First-principles data

* BaTi4O6 [P4/mmm], neutral O vacancy (6-fold site), 33-atom cell: r2SCAN mean outward displacement of first-shell atoms from the defect site 0.094 angstrom, greatest distance moved by any host atom 0.094 angstrom
* In4GaP2As3 [P1], neutral P vacancy (next to 1 Ga and 3 In), 30-atom cell: PBEsol (remark: doubtful) total spin moment per cell 0.498 μ_B, largest atomic spin magnetic moment 0.045 μ_B
* ordered Sn0.5Si2.5Ge2C [P1], neutral Si vacancy (VSi) (site 4 of 5), simulation box of 24 atoms: GFN1-xTB (tight binding) mean density of states in a window of roughly ±0.4 eV centred on E_F 0.180 states/eV per atom
* F2HfO6P2 [P-3m1]: HSE06+D3 (remark: doubtful: two programs disagree under rev-vdW-DF2) unit cell dimension c 6.043 angstrom
* AsGa3P2 [P3m1], Cd substituting for Ga (CdGa) (site 4 of 6), sublattice concentration 1/18: r2SCAN cell parameter a 3.898 angstrom, unit cell dimension c 19.41 angstrom, average distance from the impurity site to the 4 nearest atoms 2.536 angstrom, ΔV_atom/V_atom 1.113 %
* PdSe [P42/m]: GAM mean density of states in a window of roughly ±0.4 eV centred on E_F 0.524 states/eV per atom
* LiO6ScTi2 [R3], neutral antisite Li on the Sc sublattice (LiSc), simulation box of 40 atoms: r²SCAN+D3(BJ) theoretical largest energy gap near the Fermi level 3.027 eV, theoretical ε(lowest unoccupied) − ε(highest occupied) 0.267 eV
* AsFePRuY [C2]: HSE06 theoretical band-gap energy 0.0 eV
* Co3Cu6TiZr2 [Fmmm]: r2SCAN atomic volume 13 A^3/atom
* C5Mo2Si3 [Imm2]: LDA mean density of states in a window of roughly ±0.4 eV centred on E_F 0.359 states/eV per atom
* Al4CuIr3 [P4/mmm]: PBEsol mean density of states in a window of roughly ±0.4 eV centred on E_F 0.208 states/eV per atom
* GeMg2O8Si2 [C2/m], neutral antisite Ge on the Mg sublattice (GeMg), simulation box of 26 atoms: PBEsol (remark: doubtful) theoretical largest energy gap near the Fermi level 1.669 eV
* L12 Ir3V, As substituting for Ir (As_Ir), sublattice concentration 1/24: r2SCAN mean density of states in a window of roughly ±0.4 eV centred on E_F 0.677 states/eV per atom
* S3Sn2 [P2_1/m], ultrathin sheet, layer count 2: BEEF-vdW cleavage energy 0.2 J/m2
* NbO8Ti3 [C2/m], In substituting for Ti (InTi) (site 1 of 2), sublattice concentration 1/12: PBEsol mean density of states in a window of roughly ±0.4 eV centred on E_F 0.427 states/eV per atom
* RhSc2Zn [Fm-3m], (110) surface, slab thickness = 4.6 Å: PBEsol work function Φ 3.4 eV